silver at the [1-10] tilt Σ11 (332) symmetric coincidence-site-lattice grain boundary in FCC Cu, substitutional at a Cu site 1.4 Å from the GB plane, one solute per 1.20 nm²; r²SCAN (remark: this method missed its lab check); impurity segregation energy with respect to the substitutional position in bulk Cu (negative = attractive): -0.07 eV